compound & symmetry & system & theory & defect formation energy [eV] \\
\hline
tetragonal Mo₇Ag & No. 123 & neutral molybdenum antisite on the silver site, 32-atom cell, Mo-rich & PBEsol & -0.07 \\
cubic Ca₂RhPd & No. 225 & neutral hydrogen in an interstitial position, 32-atom cell, from the pure elements & r2SCAN & -0.79 \\